First-principles data

| Formula | Space group | Case | Functional | Remark | Result |
|---|---|---|---|---|---|
| Sc2BaSe4 | Cmcm | - | DFT-r2SCAN | - | density 4.96 g/cm³; energy above competing phases 39 meV/atom; cohesive energy 4.97 eV/atom |
| RaAgAuGeS4 | P21212 | - | DFT-HSE06 | - | calculated least direct gap 2.10 eV |
| LiSm2CuO2Se2 | P-4m2 | - | DFT-r2SCAN | - | energy of formation -2.4 eV per atom |
| Hf2Zr5B4N4 | R3m | - | DFT-r2SCAN | - | net moment 0.0 μB per atom |
| praseodymium gallate | R-3c | - | r²SCAN+U | - | energy of formation -3.0 eV per atom |
| MgSr2GeO5 | Ima2 | - | DFT-HSE06 | - | calculated least direct gap 2.86 eV |
| InLiSiO4 olivine | - | (010) slab | DFT-r2SCAN | may be polar | surface energy 1.5 J/m² |
| Lu5Si3C | P63/mcm | - | DFT-r2SCAN | - | energy of formation -0.7 eV per atom |
| MgPbF6 | R-3 | - | DFT-HSE06 | - | calculated least direct gap 5.49 eV |
| GaNi3Mo6N2 | P21 | - | DFT-r2SCAN | - | energy of formation -0.3 eV per atom |
| Na3ScCl6 | R-3 | - | derived from HSE06, and from the study of self-trapping (r²SCAN+rVV10, with the carrier's self-interaction removed), with any spin-orbit correction | - | calculated band gap, with any spin-orbit shift, less the depth of the self-trapped hole's level 2.61 eV |
| RuPt8 | I4/mmm | - | DFT-r2SCAN | - | bulk modulus 258 GPa |
| KSbS3 | P21 | - | DFT-r2SCAN | - | bulk modulus 16 GPa |
| Ir4LuB4 | P42/n | (100) slab | DFT-r2SCAN | - | adsorption energy of whole CH4 in r2SCAN -0.39 eV |
| Rb7Ce4GdS12 | P2/m | - | DFT-HSE06 | - | calculated band gap 1.1 eV |
| NbFeSb | F-43m | - | DFT-r2SCAN | - | shear modulus 89 GPa; Young's modulus 229 GPa |
| Al2C3N6 | R-3c | (11-20) slab | DFT-r2SCAN | - | surface energy 0.7 J/m² |
| Sr2ThIr8PbGe6Si2 | P4mm | - | DFT-r2SCAN | - | density 11.88 g/cm³; energy above competing phases 58 meV/atom; cohesive energy 5.77 eV/atom; states at Fermi level 0.32 per eV per atom |
| BiBa5O7 | C2/m | - | r²SCAN+rVV10 | - | density 6.29 g/cm³; energy above competing phases 45 meV/atom; cohesive energy 5.09 eV/atom |
| Y3SiTe6 | C2/m | - | r²SCAN+D4 | - | shear modulus 12 GPa; Young's modulus 29 GPa |
| Mg9Zn2O10(OH)F | R-3m | - | r²SCAN+rVV10 | - | net moment 0.0 μB per atom |
| Tc3WC2 | P-6m2 | - | DFT-r2SCAN | - | density 12.01 g/cm³; energy above competing phases 47 meV/atom; cohesive energy 7.05 eV/atom; states at Fermi level 0.36 per eV per atom |
| Hf3CaO7 | R-3m | (0001) slab | DFT-r2SCAN | - | surface energy 0.8 J/m² |
| Cu6IrO8 | C2/m | - | DFT-r2SCAN | - | volume 11 Å³ per atom |
| TaBiCa2O6 | R3 | (10-14) slab | DFT-r2SCAN | - | surface energy 1.0 J/m² |
| Cd2HgTe3 | Cc | (33-1) slab | r²SCAN+rVV10 | - | surface energy 0.3 J/m² |
| Ag7Pt | Fm-3m | - | DFT-r2SCAN | - | density 11.67 g/cm³; energy above competing phases -5 meV/atom; cohesive energy 3.25 eV/atom; states at Fermi level 0.21 per eV per atom |
| Ni7FeN | P1 | - | DFT-r2SCAN | - | shear modulus 78 GPa; Young's modulus 208 GPa |
| zinc tin nitride | P-4m2 | (001) slab | DFT-r2SCAN | - | surface energy 1.8 J/m² |
| LaLuSe3 | P21/m | - | r²SCAN+rVV10 | - | net moment 0.0 μB per atom |
| Al14As3P11 | P3 | Si on P's site | the study of a defect (r²SCAN+rVV10, against HSE06's band edges, with one trapped carrier's self-interaction removed) | - | defect's formation energy in mid-gap, under the growth that favours it 0.95 eV |
| NaLiMgSiTe4 | I-4 | - | DFT-r2SCAN | - | bulk modulus 24 GPa |